[r²SCAN] WCo3Ni4 (I4/mmm, no. 139): CIE 1976 lightness = 85, CIE a* = 1, colour coordinate b* = 1, chroma C* = 2
[r²SCAN] AgAl3 (R-3m, no. 166): reflectance at 450 nm = 84 %, reflectance at 550 nm = 78 %, reflectance at 633 nm = 81 %, reflectance at 650 nm = 82 %
[HSE] CuCdF6 (R-3, no. 148): theoretical lowest direct bandgap = 1.35 eV
[r²SCAN] V5MoFe4 (P4/mmm, no. 123): avg. Im ε_inter for λ from 800 to 2500 nm = 37
[r²SCAN] Sc2TiNbGe2 (P-4m2, no. 115): K0 = 113 GPa
[r2SCAN+rVV10] ordered La3PTe0.5Se1.5 (C2/m, no. 12): DOS-weighted average of E − EF over occupied Te 5s states = -12.17 eV, number of electrons in occupied 5p states per Te atom = 4.3, DOS-weighted average of E − EF over occupied Te 5p states = -3.92 eV, number of electrons in occupied 4p states per Se atom = 4.5, DOS-weighted average of E − EF over occupied Se 4p states = -4.25 eV
[r²SCAN] epsilon carbide (Fe3C): imaginary part of the interband dielectric function at 3 eV = 14, imaginary part of the interband dielectric function at 5 eV = 8.9
[r²SCAN] MgZr2 (I4/mmm, no. 139): formation energy per atom = 0.00 eV atom⁻¹